Computed values

Formula	Symmetry	Case	Method	Work function Φ [eV]
Zr5NbC5	C2/m	(100) surface, 14.7 Å film	r2SCAN	3.32